Crystal  Case  Method  Remark  Result
non-crystalline Si3N4 with surface concentrations [NH2] = 4.3 nm⁻² and [NH] = 4.3 nm⁻²  etch step (*N)SiF3 + HF(g) + NH3(g) → *NH + NH3(g) + SiF4(g) (HF breaking the last Si-N back bond, with NH3 as the proton's relay; once the site has reacted with 2 HF), four-coordinate Si site, Si-F = 1.58/1.58/1.58 Å and Si-N = 1.67 Å in the initial state, 1.67 Å bond dissociates, 1.16 nm² periodic cell  HSE06-D3(BJ)//r2SCAN+rVV10  one patch of a glass that a learned potential made; one site of one small amorphous model; the surface is metastable, as it has a lower form  calculated gap of the thin slab with its surface states (before the step) 4.66 eV; highest occupied level of the slab (before the step, relative to vacuum) -5.77 eV; lowest unoccupied level of the slab (before the step, relative to vacuum) -1.10 eV
α-cristobalite SiO2(101) with 4.9 single silanols per nm²  reaction O-AlMe2* + MeOH → O-AlMe(OMe)* + CH4 (co-reactant's ligand exchange; following O-H* + AlMe3 → O-AlMe2* + CH4; the grafted Al is bonded to one O and one OH of the surface), 1.63 nm² cell  HSE06-D3(BJ)//r2SCAN+rVV10  -  calculated gap of the thin slab with its surface states (before the step) 5.93 eV; highest occupied level of the slab (before the step, relative to vacuum) -7.30 eV; lowest unoccupied level of the slab (before the step, relative to vacuum) -1.37 eV; calculated gap of the thin slab with its surface states (at the transition state) 6.51 eV; calculated gap of the thin slab with its surface states (after the step, with any gaseous product gone) 7.26 eV; highest occupied level of the slab (after the step, with any gaseous product gone, relative to vacuum) -8.38 eV